We ran DFT (PBEsol) on the (001) surface of MnAlSi (P4/nmm) (11.4 Å film) and found that its γ_surf is 1.79 J m⁻². We ran MACE-MPA-0 (machine-learned potential) on the (11-20) surface of ZrNbAlC (P-3m1) (8.0 Å film) and found that its γ_surf is 2.11 J m⁻². We ran PET-OMat-S+D3(BJ) (machine-learned potential) on the BiIn₃S₆(010) surface (P2₁/m, #11) (film 7.7 angstroms in thickness) and found that its γ_surf is 0.57 J m⁻². We ran DFT (r2SCAN) on the (010) surface of La2Mo2C3 (C2/m) (5.1 Å film) and found that its γ_surf is 1.62 J m⁻².